Computed values

crystal & symmetry & case & functional & Zr Bader charge q (ground state) [e] & shift in the QTAIM atomic charge of Zr from its value in the defect-free crystal [e] \\
\hline
monoclinic ZrO2 & P21/c & Cl on O's site next to interstitial F, charge 0, on the O site with 3 Zr at 2.05 to 2.16 Å, atom: Zr with 6 O at 2.05 to 2.34 Å, 1 F at 2.35 Å and 1 Cl at 2.90 Å, 2.2 Å from the defect & r2SCAN & 2.66 & 0.00 \\